Computed values

Co2FeS4 (Fd-3m) (at 300 K) was studied in r2SCAN, where its frequency below which heat is carried in 100 nm grains (50%) equals 97 cm-1 and its frequency below which heat is carried in 100 nm grains (90%) equals 238 cm-1. Within r2SCAN, F1 La1 S1 (#194) (temp. 300 K) is found to have a lattice thermal conductivity (a) of 4.5 W/(m K), a lattice thermal conductivity (b) of 4.5 W/(m K) and a lattice thermal conductivity (c) of 3.4 W/(m K).